Simulation summary

ZnBr3Cl [P21/m, monoclinic] by r2SCAN+rVV10 → magnetic moment per atom 0.00 μ_B/atom
Lu2IrAs2 [P63/mmc, hexagonal] by the learned potential PET-MAD, at its own relaxed structure and not DFT's → mean atomic volume of the MLFF-optimized structure 19.93 Å³ per atom, formation energy ΔE_f with structures relaxed and evaluated by a machine-learned interatomic potential -1.223 eV/atom, ML-potential decomposition energy (negative if stable, all structures relaxed with the same potential) 152 meV atom⁻¹
Li7Cu5Ta4O16 [P2, monoclinic] by r²SCAN → computed smallest direct gap 1.97 eV
SrPd2Ge2 [I4/mmm, tetragonal] by r²SCAN → energy relative to competing phases -30 meV atom⁻¹, N(E_F) 0.53 per eV per atom
Y2AsO4(N3) [C2, monoclinic] by r2SCAN+rVV10 (remark: without LO-TO splitting) → maximum zone-center phonon frequency (no LO-TO splitting) 2222 1/cm
SbCl5 [Pmmn, orthorhombic] by rev-vdW-DF2 → magnetic moment per atom 0.00 μ_B/atom
CaCuH [Cmcm] by r²SCAN → crystallographic density D_x 3.56 g/cc, energy relative to competing phases 157 meV atom⁻¹, crystal binding energy relative to isolated atoms 3.01 eV/atom, N(E_F) 0.22 per eV per atom
RbLi2LaF6 [P4/mmm, tetragonal] by r²SCAN → static relative permittivity 24.3
YIn2 [Cmmm, orthorhombic] by phonons alone in PBEsol, at 300 K → electron MFP at 300 K 8.3 nm
Cd2AuNbF6 [P-31m, trigonal] by r²SCAN → minimum principal-axis plasma energy ħω_p,min 0.16 eV, solar absorptivity of a planar surface 40 %, −ε′/ε″ (633 nm) 5.30, reflectance (633 nm) 65 %, luminous transmittance in daylight (10 nm film) 92 %
Mg2PdSb [Fm-3m], wavelength: 633, thickness: 10 by GGA-PBEsol → metric chroma (C*) 4, solar absorptivity of a planar surface 30 %, luminous transmittance in daylight (10 nm film) 22 %, hyperbolic bandwidth 0.00 eV, reflectance difference between polarizations at 633 nm 0 points
Sr2AgO2I2 [I4/mmm, tetragonal] by GGA-PBEsol → ρ(300 K) for 8 nm × 8 nm wire 63.2 micro-ohm cm
Ba2ScSbO6 [Fm-3m] by r²SCAN → magnetic moment per atom 0.00 μ_B/atom
LaMgIr [P-62m, hexagonal] by r²SCAN → crystallographic density D_x 8.76 g/cc, crystal binding energy relative to isolated atoms 4.90 eV/atom, N(E_F) 0.533 per eV per atom
rhombohedral KIO3 by HSE → static relative permittivity 9.1; vs observed: KIO3 (P1): static permittivity = 16.85 (298 K, at 2 MHz)
Mo3BeC4 [R-3m, rhombohedral] by r²SCAN → crystallographic density D_x 7.45 g/cc, energy relative to competing phases 137 meV atom⁻¹, crystal binding energy relative to isolated atoms 6.42 eV/atom, N(E_F) 0.37 per eV per atom